- barium lanthanum gold arsenide (BaLaAu<sub>2</sub>As<sub>2</sub>) (P-3m1, #164): r2SCAN meta-GGA resistivity from phonons at 300 K (in the basal plane) 103.2 μΩ cm, resistivity from phonons at 300 K (along c) 5432 μΩ cm, electron-phonon coupling constant λ 0.827, electrons' mean free path at 300 K 2.294 nm
- LaYTe<sub>2</sub>N<sub>6</sub> (Amm2, #38): PET-OMAD-S (machine-learned potential) lowest optical phonon at the zone centre (negative if imaginary) 31.98 cm⁻¹
- niobium boride (Nb<sub>3</sub>B<sub>4</sub>) (Immm, #71), biaxial ε<sub>∥</sub> = -2.4%, (100) plane: r2SCAN meta-GGA density of states within about 0.2 eV of the Fermi level 0.261 states/eV per atom, energy relative to the unstrained cell 25.23 meV/atom, mean in-plane stress, positive in tension -16.80 GPa
- WCu<sub>4</sub> intermetallic (I4/mmm, #139): DFT (PBEsol) bulk modulus 196 GPa
- palladium silver gold oxide (Pd<sub>3</sub>AgAu<sub>2</sub>O<sub>6</sub>) (P2/m, #10): DFT (PBEsol) volume 13.5 Å³/atom
- cadmium zinc selenide (Cd<sub>3</sub>ZnSe<sub>4</sub>) (P-4m2, #115): evGW0@r²SCAN theoretical band gap 1.66 eV
- SnSi<sub>2</sub>Ge<sub>3</sub> (Cm, #8): r2SCAN meta-GGA mean electron mass 0.19 m_e
- gallium aluminum phosphide (GaAl<sub>4</sub>P<sub>5</sub>) (I-4, #82): GFN1-xTB (tight binding) elastic constant C44 47.34 GPa, Poisson's ratio (Hill average) 0.262, Vickers hardness (empirical estimate) 5.572 GPa, longitudinal speed of sound in a polycrystal 6.692 km/s, transverse speed of sound in a polycrystal 3.801 km/s, elastic Debye temperature 451.6 K
- sodium palladium oxide (Na<sub>2</sub>PdO<sub>3</sub>) (C2/m, #12): DFT (PBEsol) volume 11.0 Å³/atom
- Sn<sub>3</sub>SSe<sub>5</sub> (P3m1, #156): r²SCAN+D3(BJ) mean electron mass 0.35 m_e
- Ge3S5Se (Cm), +1% biaxial strain in the (001) plane: DSH theoretical smallest direct gap 1.310 eV
- TiIr<sub>6</sub>Rh intermetallic (Fm-3m, #225): HSE06 hybrid DFT (remark: doubtful: it includes the strain energy of another functional's geometry) energy of formation -0.41 eV/atom
- Ca<sub>2</sub>PN<sub>3</sub> (Cmc2<sub>1</sub>, #36): PET-MAD-S 1.6+D3(BJ) (machine-learned potential) (remark: without LO-TO splitting) top optical phonon 992 cm-1
- PdSiTe (F-43m): RPA@r²SCAN (remark: doubtful: it includes the strain energy of another functional's geometry) energy of formation 0.01 eV/atom
- V6WO12 (R-3): r2SCAN meta-GGA volume 10.1 Å³/atom
- Hf2Co (P-3m1), on the lattice of Hf2Ru: SevenNet-l3i5 (machine-learned potential) (remark: without LO-TO splitting) top optical phonon 130 cm-1
- yttrium copper telluride (YCuTe<sub>2</sub>) (P2/m, #10): M05 theoretical smallest direct gap 1.950 eV
- Mg<sub>2</sub>SnSiN<sub>4</sub> (I-42m, #121), under an applied pressure of 4 GPa: DFT (PBEsol) theoretical smallest direct gap 1.987 eV
- Tl<sub>2</sub>TaSI<sub>5</sub> (I4mm, #107): r2SCAN meta-GGA (remark: doubtful) hole mass (harmonic mean over directions) 0.831 m_e
- NbIrCu4 (F-43m): MACE-MPA-0 (machine-learned potential) bulk modulus 232 GPa
- PtGe2 (Pnnm), +3.6% uniaxial strain along [001], other dimensions held: DFT (PBEsol) density of states within about 0.2 eV of the Fermi level 0.405 states/eV per atom, energy relative to the unstrained cell 9.026 meV/atom, uniaxial stress, positive in tension 4.011 GPa
- r-BN (R3m): PBEsol on HSE06 bands + spin-orbit coupling hole mobility at 300 K (in the basal plane) 199.9 cm²/(V s), hole mobility at 300 K (along c) 27.32 cm²/(V s), hole mobility at 300 K (in the strained plane, on average) 199.9 cm²/(V s), hole mobility at 300 K (normal to the strained plane) 27.32 cm²/(V s); vs lab value: BN (cubic, F-43m): hole mobility 500 cm²/(V s) (300 K, p-type, acceptor concentration 5e18 cm-3)
- cesium sodium cadmium fluoride (Cs<sub>2</sub>NaCdF<sub>6</sub>) (Fm-3m, #225), +3.6% biaxial (001) strain at constant perpendicular cell length: HSE06 hybrid DFT lowest optical phonon at the zone centre (negative if imaginary) 56.87 cm⁻¹
- NaZn<sub>2</sub>AlSe<sub>3</sub>S (Cm, #8): MACE-MPA-0 (machine-learned potential) shear modulus (Hill average) 16.28 GPa, Young's modulus (Hill average) 43.65 GPa, highest zone-centre vibration of the computed cell 395.1 cm⁻¹, Poisson's ratio (Hill average) 0.341, longitudinal speed of sound in a polycrystal 4.190 km/s, transverse speed of sound in a polycrystal 2.060 km/s